First-principles data

SCAN run on Cu2KNbSe4 [Ama2, no. 40], at 1 GPa finished: electron effective mass = 1.43 m_e
r²SCAN run on B4HfTi [P6/mmm, no. 191], ε_[0001] = +2.4%, uniaxial finished: lattice constant a = 3.072 Å, lattice constant c = 6.870 Å, density = 7.976 g/cm³, mean distance to the nearest neighbour = 2.005 Å, shortest distance from B to its first shell of neighbours = 1.773 Å, longest distance from B to its first shell of neighbours = 1.773 Å
GGA-PBE run on half-Heusler InLiSn [F-43m, no. 216] (remark: doubtful) finished: density of states within about 0.2 eV of the Fermi level = 0.062 states/eV per atom
GGA-PBE run on RhRu [C2/m, no. 12], +1.6% (100) biaxial strain, out-of-plane dimension fixed finished: calculated band gap = 0.0 eV
DFT-LDA run on K2TaPO6 [Fm-3m] finished: hole mass (harmonic mean over directions) = 1.310 m_e
vdW-DF-cx run on spinel LiNbO4Zn, ε_[001] = +1.6%, uniaxial (remark: doubtful) finished: hole mass (harmonic mean over directions) = 2.696 m_e
LAK run on O2PbSTi [Pmm2, no. 25], at 9 GPa finished: volume = 15 Å³/atom
optB88-vdW run on BiNbTe4 [Imma, no. 74] finished: formation energy = -0.2 eV/atom
GGA-PBEsol run on CrLaNdO4 [I4mm, no. 107] finished: magnetic moment = 1.0 μB/atom
r²SCAN run on α-Zr [P6_3/mmc, no. 194], -3.6% (0001) biaxial strain, out-of-plane dimension fixed finished: density of states within about 0.2 eV of the Fermi level = 0.856 states/eV per atom, mean Fermi velocity = 3.779 10⁵ m/s, energy relative to the unstrained cell = 44.70 meV/atom, mean in-plane stress, positive in tension = -8.698 GPa
PET-OMAD-S (machine-learned potential) run on Li2NbO6Ta [R3, no. 146] finished: volume = 11 Å³/atom
PBE0 run on O12TeW3 [Pmm2, no. 25] finished: calculated band gap = 3.4 eV